gas-phase ion-pair formation e⁻ + SnPhCl3 → SnPhCl2⁺ + Cl⁻ + e⁻ by B2GP-PLYP-D3(BJ)//ωB97X-D3(BJ) (remark: not checked against measurements) => thermochemical threshold at 0 K 7.58 eV
gaseous Sn(OH), name: hydroxotin by PBE0-D3(BJ)//ωB97X-D3(BJ) (remark: not checked against measurements) => IE_v 6.92 eV, adiabatic ionisation potential (AIP) 6.75 eV, EA_vert 0.80 eV, adiabatic electron affinity (EA_a) 0.90 eV, VDE of the anion 0.96 eV
bare TiN(100) versus amorphous SiO2 with 4.1 OH per nm², initial uptake of tricarbonyl(cycloheptatriene)molybdenum after the inhibitor (dimethylamino)trimethylsilane (100 Pa; a full layer wherever it stays), gas-phase precursor at a pressure of 10 Pa by transition-state theory on rev-vdW-DF2//r²SCAN+rVV10 (no better than guessing on published processes) (remark: this method missed its lab check on sticking probabilities; first steps on ideal surfaces, not a film's selectivity; one patch of a glass that a learned potential made; the limits are for a further step that takes 1 s or no time; the slab has a lower form; this approach missed its lab check on selectivity; uptake on SiO2 is rough; uptake on TiN(100) may be too high) => lower bound on log₁₀(r_TiN(100)/r_SiO2) at 250 °C 21.0, upper limit of the base-10 logarithm of the uptake rate on TiN(100) relative to SiO2 at 250 °C 22.7
orthorhombic silicon carbodiimide nitride in Aea2, point defect B_i by hybrid DFT (HSE06) (remark: a lower state may be missing; the carriers may be the host's own; a charge may not be stable; the host's gap may be too narrow; this method missed its lab check) => (2−/3−) thermodynamic transition level above the valence band edge 5.04 eV, (2−/3−) thermodynamic transition level below the conduction band edge 0.77 eV
bond scission of adsorbed HCO that gives CH* and O* on platinum (111) by rev-vdW-DF2 (remark: not checked against measurements) => reaction energy with each species adsorbed separately 0.27 eV
reaction cyclo[CH(Si)CHCHCHCH]* → (Cp)* + Si* on Si-terminated tetragonal MoSi2(112) by RPBE//rev-vdW-DF2 (remark: not checked against measurements; the surface itself rearranges) => reaction energy with each species adsorbed separately -0.05 eV
an isolated pair of neutral Li and Ir atoms, lowest electronic state found, positive if the Ir end is positive by scalar-relativistic r²SCAN => μ at 1.5 Å separation -2.79 D, μ at 1.6 Å separation -3.19 D, μ at 1.8 Å separation -3.86 D, μ at 2 Å separation -4.32 D
underdense amorphous InGaZnO4 of density 5.53 g/cm³, Zn atom (with a share of the trapped electrons; neighbours O at 1.95, 1.99 and 2.11 Å; nearest metal Zn at 2.52 Å; 2.46 Å from the defect) at an O vacancy holding one H (charge -1; as H on metal; the missing O was bonded to 1 Ga and 3 Zn; nearest metals Zn at 2.0 Å, Ga at 2.2 Å, Zn at 2.5 Å, Zn at 2.5 Å and Zn at 2.7 Å) by DFT (r2SCAN) (remark: a learned potential made the glass; it may ionize in a larger cell; metals trap two of the electrons, and in HSE06 such forms are almost never as stable as charge +1) => defect-induced increase in the s-electron population of the atom's sphere 0.08
Si0.5Ge0.5(100)-(2×1) with one H per dimer atom, etch step (*Si)2(*SiH)GeH + Cl2(g) → (*Si)2GeHCl + *SiHCl (Cl2 breaking the Ge-Si dimer bond), Ge site, starting bonds (Å): H 1.54, Si 2.40, Si 2.41, Si 2.44, cell 1.22 nm² by rev-vdW-DF2//r²SCAN+rVV10 (remark: not checked against measurements; one random arrangement of the alloy) => energy of adsorption before the reaction step (negative if bound) -0.26 eV, energy of reaction, separated reactants to product -2.95 eV, reaction energy from the separated reactants to the product, at the best site found -3.10 eV
Ir(NH3)⁺ + CO + 2e⁻ channel in electron ionization of gas-phase Ir(CO)(NH3) by PBE0-D3(BJ)//ωB97X-D3(BJ) (remark: not checked against measurements) => thermochemical threshold at 0 K 10.46 eV
the reaction CH2CNCH2* → CH2N* + CH2C* on Al/Rh-terminated RhAl(110) by harmonic transition-state theory on rev-vdW-DF2 (remark: this method missed its lab check on barriers) => log10(k1/s⁻¹), forward step, T = 200 °C 2.6, log10(k1/s⁻¹), forward step, T = 300 °C 4.5, log10(k1/s⁻¹), forward step, T = 400 °C 5.9, log10 of the site-normalized backward rate constant in s⁻¹ at unit coverages, 300 °C 3.8
cubic gallium monoarsenide in F-43m, under equibiaxial tensile strain in the (110) plane, relaxed along the normal by DFT (PBEsol) => average in-plane true stress at 0.8% biaxial strain 1.19 GPa, average in-plane true stress at 2% biaxial strain 2.85 GPa, average in-plane true stress at 4% biaxial strain 5.32 GPa, average in-plane true stress at 6% biaxial strain 7.39 GPa, average in-plane true stress at 8% biaxial strain 8.99 GPa, average in-plane true stress at 10% biaxial strain 10.3 GPa
excess oxygen atom in a-Ti42Si8N50, in one cell, at the highest saddle of the easiest endless path, with nearby atoms Ti 2.01, Si 2.02, Ti 2.03 Å away, without zero-point energy by RPBE on rescaled r²SCAN geometries (remark: not checked against measurements; for H in metallic glasses such barriers are mostly above the measured ones; a learned potential made the glass) => activation energy of permeability (per atom, from triplet-state O2 gas) -2.11 eV, diffusion activation energy ED 1.76 eV
the gas-phase dissociation GeMe(OMe)3⁻ → GeMe(OMe)2⁻ + OCH3 by ωB97M-V//ωB97X-D3(BJ) (remark: not checked against measurements; the ion is at best metastable) => ΔE of dissociation at 0 K 1.47 eV
a-Ta2O5 with a surface OH coverage of 4.7 per nm², reaction C2H5O* → C2H4 + O* + H* at a full inhibitor layer of ethanol (bound by EtOH + OH* → C2H5O* + H2O; 4.7 per nm²), 1.27 nm² supercell by r²SCAN+rVV10 (remark: one patch of a glass that a learned potential made; the slab has a lower form) => dTS(H–O) of the bond formed in the reaction 1.25 Å, O–C separation at the saddle point for the bond that breaks 2.07 Å, C–H separation at the saddle point for the bond that breaks 1.36 Å, lower bound on the magnitude of the imaginary vibrational frequency at the transition state 994 cm⁻¹, ZPE correction to the barrier -0.19 eV
SiGe (F-43m) with Al on 3.12% of the Si sites (7.3×10²⁰ cm⁻³), ordered alloy, periodic array of neutral dopants, at the undoped r2SCAN lattice, no spin-orbit coupling by HSE06 on r²SCAN geometries (remark: this method missed its lab check) => calculated shift in band-gap energy when the undoped host is given as many holes, balanced by a uniform negative background charge -0.006 eV, m*_opt (undoped host + jellium, same hole concentration) 0.321 m_0, bare plasma energy of the undoped host with the same number of holes in jellium 1.77 eV
SiMe3F adsorbed on α-quartz SiO2(0001) with 9.7 geminal silanols per nm², coverage 0.70 per nm², intact by HSE06-D3//r²SCAN+rVV10 (remark: the same calculation in r2SCAN+rVV10 missed its lab check) => adsorption energy E_ads (negative = exothermic) -0.45 eV
O interstitial in 10:1:1 (In:Ga:Zn) amorphous In-Ga-Zn oxide, at a site where it rests at charge 0 as a peroxide ion, with O bonded to In at 2.29 Å, In at 2.37 Å, and O bonded to Zn at 2.07 Å, In at 2.18 Å, In at 2.30 Å, Fermi level at the conduction band minimum, against ½O2 by DD-PBE0 (remark: a learned potential made the glass; not checked against measurements, and a related check on crystals missed; one site in one model) => formation energy at charge 0 1.12 eV, formation energy at charge -2 -0.78 eV
Cu(111) with adsorbed CHC(CF2)O by rev-vdW-DF2 (remark: this method missed its lab check) => formation energy w.r.t. CH4(g) + H2O(g) + HF(g) + H2(g) 6.59 eV
gaseous H3PO4, name: phosphoric acid by PBE0-D3(BJ)//ωB97X-D3(BJ) => IE_v 11.29 eV
gas-phase reaction La(OMe)3 + NH3 → La(NH2)(OMe)2 + MeOH by PBE0-D3(BJ)//ωB97M-V (remark: not checked against measurements; the saddle lies below the separated products; the reactants first form a complex; the barrier from the reactants' complex may be much higher) => HTS − ΣH(separated reactants) at 298 K, one step -11.5 kJ mol⁻¹
isolated system of one neutral germanium atom and one neutral gold atom, zero of energy at infinitely separated atoms, lowest electronic state obtained by scalar-relativistic LDA (remark: not checked against measurements) => interatomic potential energy U(r) at r = 0.8 Å 522.8 eV, interatomic potential energy U(r) at r = 0.9 Å 321.7 eV, interatomic potential energy U(r) at r = 1 Å 200.9 eV, interatomic potential energy U(r) at r = 1.1 Å 124.8 eV, interatomic potential energy U(r) at r = 1.2 Å 76.82 eV, interatomic potential energy U(r) at r = 1.3 Å 46.67 eV
parallel-aligned MoSe2 bilayer undergoing in-plane interlayer translation from AbA BcB to AbA CaC registry, 8 GPa out-of-plane compression, bottom-to-top site notation, anions capitalized by DFT-LDA (remark: not checked against measurements) => in-plane lattice constant held at the single-layer value 3.244 Å, change in the electrostatic potential rise from the vacuum below to the vacuum above 281.0 mV, magnitude of ΔP_2D/2 on switching (out-of-plane dipole per unit area) 1.244 pC/m, E_barrier for interlayer sliding 74.95 meV per unit cell, areal sliding energy barrier 8.223 meV/Å^2, interlayer shear strength 2196 MPa
diamond cubic Si in Fd-3m, interstitial Ir, net spin 1 μB at charge 0 and 0 μB at charge -1 by HISS (remark: such barriers missed their lab check, and real ones can be far lower) => height of the crossing point above the initial-state minimum in the configuration coordinate diagram, electron capture at q = 0 0.32 eV, activation barrier for capture of an electron at charge 0, Marcus model 0.10 eV, ΔEb for h⁺ capture (Marcus), initial charge state -1 0.55 eV
the aqueous cleavage of the Ge-O bond of Ge(OH)3-OSiH3 (a cluster model of SiGe's oxide) by NH3, 3 further explicit waters, etchant at 1 mol/L, associative path by r²SCAN-D4/SMD//B3LYP-D4 (remark: this method missed its lab check) => free energy of activation ΔG_act (25 °C, max. rise from reactants or any prior minimum) 47.6 kJ mol⁻¹, base-10 logarithm of the per-bond Eyring rate in s⁻¹ at 25 °C and an etchant concentration of 1 mol L⁻¹ 4.5
the reaction TiI4(g) + 2 Si2H6(g) → TiSi2(s) + 2 SiI2(g) + 6 H2(g) by RPBE//rev-vdW-DF2 (remark: this method missed its lab check, putting depositions too far uphill) => reaction energy (electronic) 2.51 eV, Gibbs free energy of reaction at 200 °C and 1 bar partial pressure of each gas -0.49 eV, Gibbs free energy of reaction at 300 °C and 1 bar partial pressure of each gas -1.05 eV, Gibbs free energy of reaction at 400 °C and 1 bar partial pressure of each gas -1.62 eV
O vacancy near the HfO2/SiO2/Si0.75Ge0.25(001) interface (Si0.75Ge0.25 strained to Si), 0.3 Å into the Si0.75Ge0.25 from interface 1, the upper (001) face of Si0.75Ge0.25 against SiO2, total charge 0, reaction: Si-Si + H2O → Si-OH + H-Si by r²SCAN+rVV10 (remark: one path at one site in one model; not checked against measurements) => ΔE‡ (forward) 3.21 eV, backward barrier 1.65 eV, reaction energy (negative = exothermic) 1.56 eV
reaction Co(CH3NC(CH3)NCH2)* → Co* + CH3NC(CH3)NCH2* on Co/Si-terminated CoSi(100) precovered with 6.8 SiCl per nm², surface cell area 1.17 nm² by rev-vdW-DF2 (remark: this method missed its lab check on clean surfaces' barriers; the layer has a lower arrangement that the search missed; the saddle has no imaginary mode on a rigid slab; the layer rearranges into a lower form than its reference) => barrier height from the adsorbed reactant to the transition state 0.21 eV
the aqueous equilibrium [Pb(C3H4N2)(H2O)3]²⁺ ⇌ [Pb(C3H4N2)(OH)(H2O)2]⁺ + H⁺, ligand, in any protonation state: imidazole by ωB97M-V/SMD//B3LYP-D4 with no outer waters and a literature proton hydration energy (remark: this method missed its lab check; the method's mean absolute error on like measurements is 4.1 log units) => negative base-10 logarithm of the acid dissociation constant at 25 °C 6.0, standard free energy of reaction (ΔG°_r, 25 °C) 34.4 kJ mol⁻¹
gaseous Ru(CO)4(thf), name: tetracarbonyl(tetrahydrofuran)ruthenium by ωB97M-V//ωB97X-D3(BJ) (remark: not checked against measurements) => IE_v 7.51 eV, adiabatic ionisation potential (AIP) 6.48 eV, EA_vert 0.03 eV, adiabatic electron affinity (optimised anion fragmented but still loosely held together) 1.34 eV, vertical detachment energy of the anion (weakly bound fragments) 2.51 eV
monoclinic gallium sesquioxide, point defect Ni_Ga, octahedral Ga site, charge -1, 2 unpaired electrons, no free-carrier scattering, 1e20 defects/cm³, 300 K, relaxation-time approximation by r²SCAN + T-matrix and Boltzmann transport (remark: this method missed its lab check on dopants that give free carriers; the defect's scattering is probably a little low; leaves out scattering by the defect's spin or reorientation) => vibrational frequency below which modes carry 50% of the phonon heat flux 2.3 THz, phonon MFP at 50% thermal conductivity accumulation 83 nm
pristine tungsten (100) surface, one impact of a neutral 15 eV He atom, target at 0 K, bombarded at normal incidence, line of incidence 1.65 and 1.80 Å from two W atoms in the top surface plane, depth zero at the highest host atom, negative on the vacuum side by r²SCAN molecular dynamics (remark: one trajectory, not a mean) => projectile depth in the 16.2 fs snapshot 0.47 Å, projectile depth in the 18.8 fs snapshot 0.26 Å, projectile depth in the 25.7 fs snapshot -0.97 Å, projectile depth in the 28.4 fs snapshot -1.60 Å, projectile depth in the 31.1 fs snapshot -2.23 Å, projectile depth in the 36.2 fs snapshot -3.48 Å